formula; symmetry; system; theory; remark; result
PdCoPt₃Ni₃; P4̄m2, tetragonal; -; SevenNet-l3i5 (machine-learned potential); without LO-TO splitting; maximum zone-center phonon frequency (no LO-TO splitting) 266 cm-1
BaYCuCoO5; P4mm; +2% uniaxial strain along [100]; GGA-PBEsol; doubtful; net spin moment 0.02 Bohr magnetons per atom